Calculated properties

| Compound | Case | Functional | Remark | Result |
|---|---|---|---|---|
| nitrogen–hafnium neutral-atom pair in isolation | lowest electronic state found, head-on collision, vs. center-of-mass energy | scalar-relativistic LDA | not checked against measurements | distance of closest approach (at 300 eV) 0.653 Å; distance of closest approach (at 1000 eV) 0.4546 Å; distance of closest approach (at 3000 eV) 0.3064 Å |
| manganese–lead neutral-atom pair in isolation | lowest electronic state found, head-on collision, vs. center-of-mass energy | scalar-relativistic MP2 | not checked against measurements | distance of closest approach (at 300 eV) 0.897 Å |
| aluminum–arsenic neutral-atom pair in isolation | lowest electronic state found, head-on collision, vs. center-of-mass energy | scalar-relativistic MP2 | not checked against measurements | distance of closest approach (at 1 eV) 1.743 Å; distance of closest approach (at 3 eV) 1.644 Å; distance of closest approach (at 10 eV) 1.452 Å; distance of closest approach (at 30 eV) 1.203 Å; distance of closest approach (at 100 eV) 0.912 Å; distance of closest approach (at 300 eV) 0.692 Å |
| an isolated pair of neutral Ne and Tl atoms | lowest electronic state found, head-on collision, by centre-of-mass energy | scalar-relativistic Hartree-Fock | not checked against measurements | distance of closest approach (at 300 eV) 0.766 Å; distance of closest approach (at 1000 eV) 0.538 Å; distance of closest approach (at 3000 eV) 0.3666 Å |
| boron–tellurium neutral-atom pair in isolation | lowest electronic state found, head-on collision, vs. center-of-mass energy | scalar-relativistic LDA | not checked against measurements | distance of closest approach (at 1 eV) 1.470 Å; distance of closest approach (at 3 eV) 1.421 Å; distance of closest approach (at 10 eV) 1.300 Å; distance of closest approach (at 30 eV) 1.113 Å; distance of closest approach (at 100 eV) 0.845 Å; distance of closest approach (at 300 eV) 0.620 Å |
| lithium–bromine neutral-atom pair in isolation | lowest electronic state found, head-on collision, vs. center-of-mass energy | scalar-relativistic Hartree-Fock | not checked against measurements | distance of closest approach (at 1000 eV) 0.2851 Å; distance of closest approach (at 3000 eV) 0.1679 Å |
| an isolated pair of neutral C and V atoms | lowest electronic state found, head-on collision, by centre-of-mass energy | scalar-relativistic CCSD(T) | not checked against measurements | distance of closest approach (at 1 eV) 1.223 Å; distance of closest approach (at 3 eV) 1.171 Å; distance of closest approach (at 10 eV) 1.056 Å; distance of closest approach (at 30 eV) 0.904 Å; distance of closest approach (at 100 eV) 0.706 Å; distance of closest approach (at 300 eV) 0.523 Å |
| an isolated pair of neutral Ga and Se atoms | lowest electronic state found, head-on collision, by centre-of-mass energy | scalar-relativistic CCSD(T) | not checked against measurements | distance of closest approach (at 1 eV) 1.694 Å; distance of closest approach (at 3 eV) 1.627 Å; distance of closest approach (at 10 eV) 1.477 Å; distance of closest approach (at 30 eV) 1.273 Å; distance of closest approach (at 100 eV) 1.016 Å; distance of closest approach (at 300 eV) 0.802 Å |
| argon–platinum neutral-atom pair in isolation | lowest electronic state found, head-on collision, vs. center-of-mass energy | scalar-relativistic PBE0 | not checked against measurements; lacks spin-orbit coupling, which matters here | distance of closest approach (at 1 eV) 1.968 Å; distance of closest approach (at 3 eV) 1.791 Å; distance of closest approach (at 10 eV) 1.570 Å; distance of closest approach (at 30 eV) 1.342 Å; distance of closest approach (at 100 eV) 1.076 Å |
| isolated Be⁰–Be⁰ atom pair | lowest electronic state found, head-on collision, vs. center-of-mass energy | scalar-relativistic ωB97M-V | not checked against measurements | distance of closest approach (at 1 eV) 1.818 Å; distance of closest approach (at 3 eV) 1.479 Å; distance of closest approach (at 10 eV) 1.069 Å; distance of closest approach (at 30 eV) 0.695 Å; distance of closest approach (at 100 eV) 0.4299 Å; distance of closest approach (at 300 eV) 0.2626 Å |
| helium–gold neutral-atom pair in isolation | lowest electronic state found, head-on collision, vs. center-of-mass energy | scalar-relativistic PBE0 | not checked against measurements | distance of closest approach (at 1 eV) 1.748 Å; distance of closest approach (at 3 eV) 1.423 Å; distance of closest approach (at 10 eV) 1.144 Å; distance of closest approach (at 30 eV) 0.912 Å; distance of closest approach (at 100 eV) 0.672 Å; distance of closest approach (at 300 eV) 0.4802 Å |
| an isolated pair of neutral Lu and Os atoms | lowest electronic state found, head-on collision, by centre-of-mass energy | scalar-relativistic MP2 | not checked against measurements | distance of closest approach (at 300 eV) 0.971 Å |
| an isolated pair of neutral Br and Zr atoms | lowest electronic state found, head-on collision, by centre-of-mass energy | scalar-relativistic LDA | not checked against measurements | distance of closest approach (at 1 eV) 1.808 Å; distance of closest approach (at 3 eV) 1.750 Å; distance of closest approach (at 10 eV) 1.616 Å; distance of closest approach (at 30 eV) 1.417 Å; distance of closest approach (at 100 eV) 1.138 Å; distance of closest approach (at 300 eV) 0.874 Å |
| an isolated pair of neutral Pd and Sb atoms | lowest electronic state found, head-on collision, by centre-of-mass energy | scalar-relativistic Hartree-Fock | not checked against measurements | distance of closest approach (at 1000 eV) 0.717 Å; distance of closest approach (at 3000 eV) 0.518 Å |
| carbon–rhodium neutral-atom pair in isolation | lowest electronic state found, head-on collision, vs. center-of-mass energy | scalar-relativistic r2SCAN | not checked against measurements | distance of closest approach (at 1 eV) 1.224 Å; distance of closest approach (at 3 eV) 1.189 Å; distance of closest approach (at 10 eV) 1.104 Å; distance of closest approach (at 30 eV) 0.973 Å; distance of closest approach (at 100 eV) 0.791 Å; distance of closest approach (at 300 eV) 0.610 Å |
| beryllium–germanium neutral-atom pair in isolation | lowest electronic state found, head-on collision, vs. center-of-mass energy | scalar-relativistic LDA | not checked against measurements | distance of closest approach (at 1000 eV) 0.3062 Å; distance of closest approach (at 3000 eV) 0.1854 Å |
| beryllium–neon neutral-atom pair in isolation | lowest electronic state found, head-on collision, vs. center-of-mass energy | scalar-relativistic MP2 | not checked against measurements | distance of closest approach (at 1 eV) 1.795 Å; distance of closest approach (at 3 eV) 1.278 Å; distance of closest approach (at 10 eV) 0.985 Å; distance of closest approach (at 30 eV) 0.777 Å; distance of closest approach (at 100 eV) 0.566 Å; distance of closest approach (at 300 eV) 0.3635 Å |
| strontium–niobium neutral-atom pair in isolation | lowest electronic state found, head-on collision, vs. center-of-mass energy | scalar-relativistic MP2 | not checked against measurements; less sure, as one determinant describes the pair poorly | distance of closest approach (at 1 eV) 2.237 Å |
| an isolated pair of neutral O and Zn atoms | lowest electronic state found, head-on collision, by centre-of-mass energy | scalar-relativistic ωB97M-V | not checked against measurements | distance of closest approach (at 1000 eV) 0.3898 Å; distance of closest approach (at 3000 eV) 0.2464 Å |
| an isolated pair of neutral Ar and Co atoms | lowest electronic state found, head-on collision, by centre-of-mass energy | scalar-relativistic PBE0 | not checked against measurements | distance of closest approach (at 1 eV) 2.070 Å; distance of closest approach (at 3 eV) 1.746 Å; distance of closest approach (at 10 eV) 1.442 Å; distance of closest approach (at 30 eV) 1.186 Å; distance of closest approach (at 100 eV) 0.901 Å; distance of closest approach (at 300 eV) 0.692 Å |
| an isolated pair of neutral Be and Mg atoms | lowest electronic state found, head-on collision, by centre-of-mass energy | scalar-relativistic MP2 | not checked against measurements; less sure, as one determinant describes the pair poorly | distance of closest approach (at 10 eV) 1.299 Å; distance of closest approach (at 30 eV) 0.887 Å |
| an isolated pair of neutral Co and Sn atoms | lowest electronic state found, head-on collision, by centre-of-mass energy | scalar-relativistic PBE0 | not checked against measurements | distance of closest approach (at 1000 eV) 0.616 Å; distance of closest approach (at 3000 eV) 0.4434 Å |
| lithium–bismuth neutral-atom pair in isolation | lowest electronic state found, head-on collision, vs. center-of-mass energy | scalar-relativistic r2SCAN | not checked against measurements; lacks spin-orbit coupling, which matters here | distance of closest approach (at 1 eV) 1.896 Å; distance of closest approach (at 3 eV) 1.706 Å; distance of closest approach (at 10 eV) 1.392 Å; distance of closest approach (at 30 eV) 1.092 Å; distance of closest approach (at 100 eV) 0.807 Å |
| an isolated pair of neutral Sc and Tc atoms | lowest electronic state found, head-on collision, by centre-of-mass energy | scalar-relativistic r2SCAN | not checked against measurements | distance of closest approach (at 300 eV) 0.800 Å; distance of closest approach (at 1000 eV) 0.578 Å; distance of closest approach (at 3000 eV) 0.3973 Å |